## monoclinic La2Cu7Zn2Al (P2/m)
DFT (r2SCAN) results
DOS(E_F): 0.49 per eV per atom

## cubic ZrPdAuZn (F-43m)
DFT (r2SCAN) results
DOS(E_F): 0.58 per eV per atom

## orthorhombic Y3MgPd3 (Cmcm)
DFT (r2SCAN) results
DOS(E_F): 0.66 per eV per atom

## monoclinic NiPS (P2_1/c)
DFT (r2SCAN) results
DOS(E_F): 0.46 per eV per atom